First-principles data

Calculations on the band of the antisymmetric Ru-O stretch of O bonded to In and three Ru (2 modes per cell) at the reacting site after the step InMe3 → InMe2* + Me* on Ru(0001) surface with a (2×2) overlayer of O in hcp hollows at 0.25 ML coverage (1.0 nm² surface cell) with DFT (PBEsol) (remark: not checked against measurements; another conformer than in r2SCAN+rVV10; the product may have lower forms) yield an infrared intensity (per cell, field normal to the surface) of 0.3 km/mol. With detailed balance with unit sticking on r2SCAN+rVV10//rev-vdW-DF2, we obtain for H2O adsorbed on Al/Cu-terminated θ-CuAl2(101) (remark: the same calculation in rev-vdW-DF2 missed its lab check on binding energies) a log10 of the desorption rate constant in s⁻¹ (200 °C) of 9.0, a log10 of the desorption rate constant in s⁻¹ (300 °C) of 10.0 and a log10 of the desorption rate constant in s⁻¹ (400 °C) of 10.8. Calculations on a Cl atom (bonded to Al, and to Cu of the surface; Cl-Al 2.17 Å, Cl-surface Cu 2.56 Å; one of 2 alike) of intact adsorbed Al2Cl6 on clean Cu(111) (1.14 nm⁻² coverage) with r2SCAN+rVV10 (remark: partly dissociated, with a bond stretched by over 18%; at best metastable, as a reacted form is lower) yield a height above the adsorbate-free surface's top heavy atom of 2.5 Å. With PBEsol ΔSCF on r2SCAN+rVV10 geometries, we obtain for a surface O atom (bonded to 3 Cu, and to Al of the adsorbate; 0.4 Å below the adsorbate-free surface's top heavy atom) beside reacted AlMe2Cl (split into CH3AlCl (on Cu and O) and CH3O (with O from the slab, with no bond to the surface)) on bare (111) face of Cu2O (0.81 nm⁻² coverage) (remark: its lab check passed, but had no case like this; another termination may be more stable; the surface is metastable, as it has a lower form; other products may be lower) a core-level O 1s binding energy (from the vacuum level of the adsorbate-free surface, calibrated to one measured line) of 536.46 eV and a core-level O 1s binding-energy shift (relative to the substrate's own line) of 0.45 eV. With DD-PBE0 on HSE06 geometries, we obtain for C on O's site next to Fe on Ga's site in β-Ga2O3 (space group C2/m) (charge +1, spin 2, on the Ga site with 6 O at a mean 2.00 Å and the O site with 3 Ga at a mean 1.87 Å, about Cs symmetry, nucleus: C with 1 O at 1.44 Å, 2 Ga at 1.99 Å and 1 Fe at 2.09 Å, part of the defect, 2.09 Å from the atom with the most spin) (remark: may be spin-contaminated) an isotropic ¹³C hyperfine coupling a of -10.9 MHz, an axial ¹³C hyperfine coupling b (A∥ = a + 2b) of -9.94 MHz and a net spin on the atom (in its Voronoi cell) of -0.418 electrons. Calculations on Rh on the Al site (Rh_Al) in alpha-Al2O3 (space group R-3c, no. 167) (charge -2, spin 1, about C3 symmetry, nucleus: Al with 6 O at 1.81 to 2.08 Å, 2.75 Å from the atom with the most spin, mean of 3 alike) with HSE06 hybrid DFT (remark: the isotropic part lacks core polarization) yield an isotropic ²⁷Al hyperfine coupling a of -2.31 MHz and an axial ²⁷Al hyperfine coupling b (A∥ = a + 2b) of 0.78 MHz. Calculations on the reaction O-SiMe3* + Ta(NMe2)5 → O-Ta(NMe2)4* + SiMe3(NMe2) (inhibitor's displacement; following O-H* + SiMe3(NMe2) → O-SiMe3* + HNMe2; the grafted Si is bonded to one O of the surface) on alpha-cristobalite SiO2 (101) surface, single silanol coverage 4.9 /nm² (1.63 nm² supercell) with r2SCAN+rVV10 (remark: the saddle covers only part of the step) yield a zero-point correction to the activation barrier (from the adsorbed state) of -0.04 eV and a zero-point correction to the transition-state energy (relative to the separated reactants) of -0.04 eV. With DD-r2SCAN, we obtain for the Al-Be pair (Al_C–Be_C) in diamond (C) (most favourable atomic arrangement for each defect charge) a lowest principal value of the elastic dipole (positive if it expands the crystal) (charge -1, Fermi level at the valence band top) of 7.0 eV, a middle principal value of the elastic dipole (positive if it expands the crystal) (charge -1, Fermi level at the valence band top) of 40.3 eV and a highest principal value of the elastic dipole (positive if it expands the crystal) (charge -1, Fermi level at the valence band top) of 40.3 eV. With RPBE//rev-vdW-DF2, we obtain for cyclo[CH(SiCl2)CHCHCHCH]* → (Cp)* + SiCl2* on the Si/Ti-terminated C54-TiSi2(131) surface (axes a < b < c) (remark: not checked against measurements) a reaction energy (each species adsorbed separately) of -1.45 eV. Calculations on interstitial W in monoclinic HfO2 (space group P21/c) with HSE06 hybrid DFT (remark: a lower state may be missing; this method missed its lab check) yield a lowest stable charge of -2 e. With DFT (PBEsol), we obtain for Zn hopping between interstitial positions in zinc blende GaP (space group F-43m, no. 216) (path: the lowest for long-range travel, charge 0) (remark: a rival form or path lies close; not checked against measurements) a lowest principal value of the saddle's elastic dipole less the ground state's orientation average (positive if it expands the crystal) of -3.5 eV, a middle principal value of the saddle's elastic dipole less the ground state's orientation average (positive if it expands the crystal) of -0.8 eV and a highest principal value of the saddle's elastic dipole less the ground state's orientation average (positive if it expands the crystal) of 2.6 eV. Calculations on InP (space group F-43m) doped with 6.1×10²⁰ cm⁻³ As occupying 3.12% of the P sublattice (periodically repeated neutral impurity, at the pure host's r2SCAN+rVV10 lattice constants, SOC not included) with r2SCAN meta-GGA (remark: not checked against measurements) yield a shift of the valence band edge on doping (aligned at the host's cores) of 0.015 eV, a spectral weight kept by the valence band edge of 100 %, a share of the valence band edge on As of 3.0 %, a shift of the conduction band edge on doping (aligned at the host's cores) of 0.000 eV, a spectral weight kept by the conduction band edge of 100 % and a share of the conduction band edge on As of 1.2 %. With HSE06-D3(BJ)//r2SCAN+rVV10, we obtain for the etch step (*Ge)2(*GeH)Ge(CH3) + HCl(g) → (*Ge)2GeCl(CH3) + *GeH2 (HCl breaking the Ge-Ge dimer bond) on germanium (100) surface in the 2×1 reconstruction with one hydrogen atom at each end of every dimer (cell area 1.28 nm²) (remark: r2SCAN+rVV10 missed its lab check on barriers) an activation barrier (from the adsorbed state) of 1.37 eV, a transition-state energy (relative to the separated reactants) of 1.18 eV, a reverse barrier of 1.62 eV and an overall barrier (largest rise from any state to a later one) of 1.37 eV. With DFT-LDA, we obtain for the polar Pca2₁ phase of ZrO2 with 12.5 cat.% Gd and F on 6.25% of anion sites (zero external stress, single Zr28Gd4O60F4 SQS cell, lowest-lying free (unconstrained) switching path found, 32-f.u. cell) (remark: not checked against measurements) a switching barrier of 36.1 meV per formula unit. With ωB97M-V//ωB97X-D3(BJ), we obtain for the protolytic ligand exchange Ta(N(CH3)2)5 + N2H4 → Ta(N(CH3)2)4(NH2NH) + HN(CH3)2 in the gas phase (remark: this method missed its lab check on transition metals' reaction enthalpies) a reaction enthalpy at 298 K of -20.2 kJ/mol, a Gibbs energy of reaction at 100 °C and 1 bar of -24.6 kJ/mol, a Gibbs energy of reaction at 200 °C and 1 bar of -25.5 kJ/mol, a Gibbs energy of reaction at 300 °C and 1 bar of -26.5 kJ/mol and a Gibbs energy of reaction at 400 °C and 1 bar of -27.4 kJ/mol. With HISS, we obtain for Se on the O site (Se_O) in cubic In2O3 (N↑ − N↓ equivalent to 1 μB at q = +5 and 0 μB at q = +4) (remark: it has rearranged away from the named sites; one charge is never the lowest (negative U); an unsure charge correction; such values missed their lab check) a vertical emission energy if radiative (electron capture at charge +5) of 1.87 eV. Calculations on an ordered monolayer of the alkyne C12H5F17 (R-C≡CH → RCC* + ½ H2, R = 1H,1H,2H,2H-perfluorodecyl) on clean Pt(111) (3.75 molecules/nm², 1 per cell) with optB88-vdW on rev-vdW-DF2 geometries (remark: not checked against measurements; noisy by about 0.05 eV) yield a work function of the uncoated surface of 5.98 eV. Calculations on the Al-Y pair (Al_Zr–Y_Zr) in monoclinic ZrO2 (charge -1, spin 1/2, about C1 symmetry, nucleus: Zr with 7 O at 2.03 to 2.33 Å, 3.72 Å from the atom with the most spin) with HSE06 hybrid DFT (remark: this charge is never the stable one; the isotropic part lacks core polarization) yield an axial ⁹¹Zr hyperfine coupling b (A∥ = a + 2b) of -1.20 MHz. With HSE06 on r2SCAN geometries, we obtain for an O atom (bonded to 2 In, 1 Ga and 1 Zn; 3.01 Å from the defect) at an O vacancy (charge 0; the missing O was bonded to 2 In and 2 Ga; nearest metals Ga at 1.6 Å, In at 1.8 Å, In at 2.5 Å, Ga at 2.8 Å and Zn at 2.9 Å) in In-Ga-Zn oxide (amorphous, 2:3:1 metal atomic ratio) (remark: such values missed their lab check; a learned potential made the glass; the sign means little, as η is near 1) a quadrupole coupling C_Q of ¹⁷O of -2.40 MHz. With ωB97M-V/SMD//B3LYP-D4, we obtain for the wet-etch reaction in which HF in water breaks the Si-Si bond of silicon modeled as a SiH(SiH3)2-SiH3 cluster (microsolvated by 2 additional H2O, c(etchant) = 1 mol/L, direct path without an adduct) (remark: this method missed its lab check) a gas-phase electronic part of the Gibbs energy barrier at 25 °C of 121.4 kJ/mol, a continuum solvation part of the Gibbs energy barrier at 25 °C of -39.1 kJ/mol, a zero-point part of the Gibbs energy barrier at 25 °C of 1.9 kJ/mol, a thermal enthalpy part of the Gibbs energy barrier at 25 °C of -1.0 kJ/mol and an entropic (-TΔS) part of the Gibbs energy barrier at 25 °C of 51.5 kJ/mol. Calculations on the Ge-vacancy pair (Ge_La–v_O) in hexagonal La2O3 (space group P-3m1, no. 164) (charge 0, spin 1/2, on the O site with 4 La at a mean 2.39 Å, about Cs symmetry, nucleus: La with 7 O at 2.40 to 2.74 Å, 5.59 Å from the atom with the most spin) with DD-PBE0 on HSE06 geometries (remark: this charge is never the stable one) yield a net spin on the atom (in its Voronoi cell) of 0.002 electrons. Calculations on W on Al's site in wurtzite AlN (space group P63mc) (net spin 4 μB at charge -1 and 5 μB at charge -2) with HISS (remark: such values missed their lab check) yield a relaxation energy (charge -1, from the geometry of charge -2) of 1.12 eV, a Huang Rhys factor (charge -1, from the geometry of charge -2) of 48, an effective phonon energy (charge -1, along the -1/-2 configuration coordinate) of 20 meV, a relaxation energy (charge -2, from the geometry of charge -1) of 0.95 eV, a Huang Rhys factor (charge -2, from the geometry of charge -1) of 39 and an effective phonon energy (charge -2, along the -1/-2 configuration coordinate) of 20 meV. With r2SCAN+rVV10, we obtain for initially clean NbN(100) after O-for-N substitution at 7.7 nm⁻² (0.78 nm² supercell) (remark: a rebuilt layer, which a real surface needn't reach) a work function of 3.54 eV and a change in work function from the unmodified surface of 0.36 eV. Calculations on interstitial Ru (Ru_i) in wurtzite GaN (charge +1, spin 1/2, about Cs symmetry, nucleus: Ru with 6 N at 2.21 to 2.50 Å and 6 Ga at 2.28 to 2.69 Å, part of the defect and with the most spin) with r2SCAN on HSE06 geometries (remark: transition-metal guests' couplings missed their lab check; this charge is never the stable one; the orbital term is left out, and may be large) yield an isotropic ¹⁰¹Ru hyperfine coupling a of 53.5 MHz and an axial ¹⁰¹Ru hyperfine coupling b (A∥ = a + 2b) of -27.3 MHz.